Calculated properties

We ran r²SCAN on a (011)-oriented surface of SrSnO3 (strontium stannate) (space group Imma) (terminated by a half-occupied layer of O over Sn, from the bulk band edges) and found that its E_vac − E_CBM is 5.00 eV. We ran HSE on the ordered Sc0.125Ga0.875N (021) surface (space group Cm) (terminated by Ga4N4 over ScGa3N4, from the bulk band edges) and found that its E_vac − E_CBM is 3.28 eV. When the BaCaV2O7 (100) surface (space group Pnma) (terminated by O over Ba, from the bulk band edges) is calculated with r²SCAN, the E_vac − E_CBM is 3.13 eV. We ran HSE on the PbTi2O5 (001) surface (space group Pmmn) (terminated by Pb over 2 O and 2 Ti, from the bulk band edges) and found that its E_vac − E_CBM is 1.45 eV.